According to r2SCAN, Hf6Ru5Ir [Immm] has an interband part of Im ε(ω) at a photon energy of 0.5 eV of 47, an interband part of Im ε(ω) at a photon energy of 0.75 eV of 35, an interband part of Im ε(ω) at a photon energy of 1 eV of 25, an interband part of Im ε(ω) at a photon energy of 1.25 eV of 21, an interband part of Im ε(ω) at a photon energy of 1.5 eV of 19 and an interband part of Im ε(ω) at a photon energy of 2 eV of 20.
At the r2SCAN+rVV10 level, monoclinic GaAgBa2N [P21/m] shows a mean Ba Bader volume of 29.5 Å³, a mean Ag Bader volume of 36.0 Å³, a mean Ga Bader volume of 21.5 Å³ and a mean N Bader volume of 19.1 Å³.